compound, system, method, remark, ground-state QTAIM charge of Ru [e], "Ru Bader charge (core-hole state, incl. hole charge) [e]"
Ru(0001) fully covered with fcc-site H, "surface Ru atom (bonded to 2 H and 9 Ru; level with the adsorbate-free surface's top heavy atom) beside intact adsorbed Hf(NMe2)4, θ = 0.99 nm⁻²", r2SCAN on r2SCAN+rVV10 geometries, "partly dissociated, with a bond stretched by over 18%; a bond of the surface opens", 0.08, -0.22